Calculated properties

Formula, Symmetry, System, Method, Theoretical band gap [eV], measured
Gd2S3-type Sc2O3, -, -, mBEEF, 3.02, Sc2O3 (Ia-3): band gap 5.9 eV (single crystal)
Hf4ZrS4Se6, Cm, -, HISS, 1.62, -
Hf2Ru6C, Fm-3m, -, HISS, 0.00, -
In4AlGa3S6Se2, -, sheet, PBEsol+D3, 1.94, -
SrSnS2, P21/m, "(100) surface, 8.4 Å film", HSE06 hybrid DFT, 1.89, -
Hg3Zn3Se2Te4, Pmm2, -, HSE06 hybrid DFT, 0.63, -
Sr2Pd, I4/mcm, "(100) surface, 3.7 Å film", HISS, 0.00, -
(010) Cu2SiTe3 surface, Cc, d_slab = 6.2 Å, DFT (PBEsol), 0.00, -
Mn2FePtNi8, Cm, -, WC, 0.00, -
(11-20) Zr2AlC surface, R-3m, d_slab = 8.2 Å, HSE06 hybrid DFT, 0.00, -
SrAg5Se4, Immm, "(100) surface, 8.4 Å film", HSE06 hybrid DFT, 0.95, -
Zr2Ti2CuAg, P4mm, -, DFT (PBEsol), 0.00, -
Zr2N2O, C2/m, "(010) surface, 4.3 Å film", HSE06 hybrid DFT, 3.50, -
Au4Ag2Li2Cd, C2/m, -, HISS, 0.00, -
Sr6S5Se, C2/m, -, DFT (PBEsol), 2.23, -
(001) YRe4Si2 surface, P42/mnm, d_slab = 4.1 Å, SG4, 0.00, -